First-principles data

At the r2SCAN+rVV10 level, a short-circuited Hf(0001)/Hf0.5Zr0.5O2(001)/Hf(0001) capacitor with a polar Pca2_1 film (8 cation planes thick, ordered alloy, hcp Hf strained to fit the film, abrupt single-domain model, polarization counted from cubic fluorite, polarized from bottom to top, with one O moved from the film's outermost layer into the electrode at the bottom interface, one per 79 Å², neutral cell, planes counted from the interface that the polarization points away from) (remark: not checked against measurements; the electrode is strained by up to 5.1%) shows an out-of-plane polar offset Δz(cation–anion) at cation plane 2 of 0.30 Å, an out-of-plane polar offset Δz(cation–anion) at cation plane 3 of 0.31 Å, an out-of-plane polar offset Δz(cation–anion) at cation plane 4 of 0.31 Å, an out-of-plane polar offset Δz(cation–anion) at cation plane 5 of 0.31 Å, an out-of-plane polar offset Δz(cation–anion) at cation plane 6 of 0.32 Å and an out-of-plane polar offset Δz(cation–anion) at cation plane 7 of 0.32 Å.

At the r2SCAN+rVV10 level, a short-circuited Mo(110)/ZrO2(001)/Mo(110) capacitor with a polar Pca2_1 film (8 cation planes thick, bcc Mo strained to fit the film, abrupt single-domain model, polarization counted from cubic fluorite, with 1/2 O removed and 1/2 F added for each outermost cation at its top interface, polarized toward the top interface, planes counted from the interface that the polarization points away from) (remark: not checked against measurements) shows an out-of-plane polar offset Δz(cation–anion) at cation plane 2 of 0.28 Å, an out-of-plane polar offset Δz(cation–anion) at cation plane 3 of 0.30 Å, an out-of-plane polar offset Δz(cation–anion) at cation plane 4 of 0.30 Å, an out-of-plane polar offset Δz(cation–anion) at cation plane 5 of 0.30 Å, an out-of-plane polar offset Δz(cation–anion) at cation plane 6 of 0.31 Å and an out-of-plane polar offset Δz(cation–anion) at cation plane 7 of 0.31 Å.

According to r2SCAN+rVV10, a short-circuited Al(110)/ZrO2(001)/Al(110) capacitor with a polar Pca2_1 film (8 cation planes thick, fcc Al strained to fit the film, abrupt single-domain model, polarization counted from cubic fluorite, polarized from bottom to top, with one O moved from the film's outermost layer into the electrode at the bottom interface, one per 80 Å², neutral cell, planes counted from the interface that the polarization points away from) (remark: not checked against measurements; the electrode is strained by up to 6.5%; an electrode reconstructed) has an out-of-plane polar offset Δz(cation–anion) at cation plane 2 of 0.29 Å, an out-of-plane polar offset Δz(cation–anion) at cation plane 3 of 0.29 Å, an out-of-plane polar offset Δz(cation–anion) at cation plane 4 of 0.30 Å, an out-of-plane polar offset Δz(cation–anion) at cation plane 5 of 0.30 Å, an out-of-plane polar offset Δz(cation–anion) at cation plane 6 of 0.30 Å and an out-of-plane polar offset Δz(cation–anion) at cation plane 7 of 0.31 Å.

At the r2SCAN+rVV10 level, a short-circuited W(110)/Hf0.5Zr0.5O2(001)/W(110) capacitor with a polar Pca2_1 film (8 cation planes thick, ordered alloy, bcc W strained to fit the film, abrupt single-domain model, polarization counted from cubic fluorite, with Ta in place of the metal of the electrode's first plane at its top interface, polarized away from the top interface, planes counted from the interface that the polarization points away from) (remark: not checked against measurements) shows an out-of-plane polar offset Δz(cation–anion) at cation plane 2 of 0.30 Å, an out-of-plane polar offset Δz(cation–anion) at cation plane 3 of 0.31 Å, an out-of-plane polar offset Δz(cation–anion) at cation plane 4 of 0.32 Å, an out-of-plane polar offset Δz(cation–anion) at cation plane 5 of 0.32 Å, an out-of-plane polar offset Δz(cation–anion) at cation plane 6 of 0.32 Å and an out-of-plane polar offset Δz(cation–anion) at cation plane 7 of 0.32 Å.

According to r2SCAN+rVV10, a short-circuited Ru(0001)/HfO2(001)/Ru(0001) capacitor with a polar Pca2_1 film (8 cation planes thick, hcp Ru strained to fit the film, abrupt single-domain model, polarization counted from cubic fluorite, polarized from bottom to top, with one O moved from the film's outermost layer into the electrode at the bottom interface, one per 79 Å², neutral cell, planes counted from the interface that the polarization points away from) (remark: not checked against measurements; the electrode is strained by up to 6.4%; the moved atom left the layer that it was put in) has an out-of-plane polar offset Δz(cation–anion) at cation plane 2 of 0.31 Å, an out-of-plane polar offset Δz(cation–anion) at cation plane 3 of 0.31 Å, an out-of-plane polar offset Δz(cation–anion) at cation plane 4 of 0.32 Å, an out-of-plane polar offset Δz(cation–anion) at cation plane 5 of 0.32 Å, an out-of-plane polar offset Δz(cation–anion) at cation plane 6 of 0.32 Å and an out-of-plane polar offset Δz(cation–anion) at cation plane 7 of 0.34 Å.